Calculated properties

K2SrCdBi2 (P-4m2, #115) / B1WC / computed energy band gap 0.81 eV
MgPbSe2 (P-1, #2), neutral v_Se defect (next to 2 Mg and 4 Pb), 32 atoms/cell / r2SCAN / computed widest gap in the density of states around E_F 0.771 eV / computed energy separation between the highest filled and lowest empty states 0.771 eV
Hf2ZrCoCu2Al3 (Amm2), (010) surface, 22.3 Å film / HSE12s / average DOS within approximately ±0.2 eV of the Fermi level 0.527 states/eV per atom
Ba2OsHO6 (Cm, #8), neutral v_O defect (site 4 of 5), 30 atoms/cell / PBEsol (remark: not the ground state; doubtful: the cell isn't fully relaxed) / total magnetic moment per cell 3 μB / maximum spin magnetic moment on a single atom 1.051 μB
TiNbSi4 (C2/m), (110) surface, 10.2 Å film / PBEsol / work function Φ 3.66 eV
KSrRhH6 (F-43m, #216), neutral v_H defect, supercell size: 36 atoms, reference: pure elements / LDA (remark: doubtful: it includes the strain energy of another functional's geometry) / formation energy E_f 1.71 eV
V9Mo2 (C2/m), Zr substituting for V (site 3 of 5), 11.1% Zr / HISS (remark: doubtful: it relaxed to a cell whose proportions differ from the given one's by over 8%) / average DOS within approximately ±0.4 eV of the Fermi level 0.772 states/eV per atom
W6Mo (I4/mmm), (001) surface, 11.0 Å film / WC / work function Φ 3.69 eV
Ca3Mg7Ag4 (C2/m, #12), Pb_Mg defect (site 4 of 4), on 1 of 21 sublattice sites / r2SCAN / average DOS within approximately ±0.4 eV of the Fermi level 0.484 states/eV per atom
RbCl (R3m, #160) / HSE06 / computed widest gap in the density of states around E_F 6.007 eV / computed energy separation between the highest filled and lowest empty states 6.007 eV; vs observed: RbCl (Fm-3m): band gap = 8.3 eV
TlInAs2P4Se12 (P1, #1) / LDA (remark: doubtful: it includes the strain energy of another functional's geometry) / alloy formation enthalpy from the P21 parent compounds TlAsP2Se6 and InAsP2Se6 0.475 meV per atom
chalcopyrite AgAlSe2, Zr_Al defect, on 1 of 10 sublattice sites / TASK / total magnetic moment per cell 0.989 μB / maximum spin magnetic moment on a single atom 0.732 μB
Sc3PTe (P21/m), Br substituting for Te, 1 in 6 / rev-vdW-DF2 / average DOS within approximately ±0.4 eV of the Fermi level 0.849 states/eV per atom
SrCd2Ge2 (I4/mmm), neutral Cd-on-Ge antisite, 25-atom cell, from the pure elements / PBEsol / formation energy E_f -0.08 eV
La4Zn2O (I4/mmm, #139), (0 0 1)-oriented surface, film 21.8 angstroms in thickness / HSE12 (remark: doubtful: it includes the strain energy of another functional's geometry) / surface energy σ 0.76 J/m²
B10N8AsP (C222, #21) / HSE06 / computed energy band gap 0.96 eV
Sr2BN2F (Pnma, #62) / HSE06 / computed widest gap in the density of states around E_F 3.741 eV / computed energy separation between the highest filled and lowest empty states 3.741 eV
Ge3Si2C3 (Fmm2, #42), neutral v_Si defect, 64 atoms/cell / HSE06 / computed widest gap in the density of states around E_F 0.574 eV / computed energy separation between the highest filled and lowest empty states 0.574 eV
Zn3SSeTe (Imm2, #44), neutral v_S defect, supercell size: 30 atoms, reference: pure elements / PBEsol / formation energy E_f 3.68 eV
WPt6Ag (P4/mmm) / MS-PBEl / average DOS within approximately ±0.4 eV of the Fermi level 0.685 states/eV per atom
Ni3GeSi2 (P2_1/m, #11), neutral Ge_Ni defect (next to 1 Ge, 4 Ni and 5 Si), supercell size: 24 atoms, reference: pure elements / HSE06 (remark: doubtful: it includes the strain energy of another functional's geometry) / formation energy E_f 4.04 eV
hexagonal ZrO (P-62m), Cu substituting for Zr (6-fold site), 1 in 18 / r²SCAN+SOC / average DOS within approximately ±0.4 eV of the Fermi level 0.232 states/eV per atom
Ga2Al3As4Sb (Imm2) / PBEsol / effective mass of electrons 0.08 mₑ
MgCdZn2Te4 (Pm, #6), neutral Zn_Cd defect, supercell size: 32 atoms, reference: pure elements / r²SCAN+D4 / formation energy E_f -0.05 eV
Lu2SiO5 (P2_1/c, #14), Hf_Lu defect (site 2 of 2), on 1 of 8 sublattice sites / PBEsol / cell length a 8.978 Å / cell parameter along the b axis 6.626 Å / unit cell dimension c 6.573 Å / mean dopant-site bond length (CN = 7) 2.217 Å / change in cell volume per atom -0.424 %
Sc3RhCu2 (P-3m1, #164) / SevenNet-l3i5 (machine-learned potential) / V/N 17.2 Å³/atom
Na2Pb2S3 (C2/m) / PET-MAD-S 1.6 (machine-learned potential) / E_form -0.95 eV/atom
NaCaVO4 (Cmcm, #63), Ti_V defect, on 1 of 4 sublattice sites / r2SCAN / cell length a 5.877 Å / cell parameter along the b axis 9.329 Å / unit cell dimension c 7.146 Å / mean dopant-site bond length (CN = 4) 1.811 Å / change in cell volume per atom 1.111 %
MgHgZn2SeS3 (Cm, #8) / PBEsol / E_form -0.77 eV/atom
θ-TaN (P-6m2, #187), Sc_Ta defect, on 1 of 18 sublattice sites / r²SCAN+SOC / substitution energy 0.19 eV
Hf3Pt2PdZnIn2 (Cm, #8), neutral Zn_i defect, 27 atoms/cell / HISS / average DOS within approximately ±0.4 eV of the Fermi level 0.223 states/eV per atom
NiBi2F8 (C2/m, #12), ultrathin sheet, 2 ML / rVV10 (remark: not the ground state) / net magnetic moment μ 0.18 μB per atom